Computed values

According to RPBE, the (201) surface of Sc3InS in Pnma has a RPBE molecular adsorption energy of H2 of -0.20 eV.

According to RPBE, the (100) surface of antiperovskite Sc3InN in Pm-3m has a RPBE molecular adsorption energy of H2 of -0.18 eV.

According to RPBE, the (103) surface of ErPd2Si2 in I4/mmm has a RPBE molecular adsorption energy of H2 of -0.10 eV.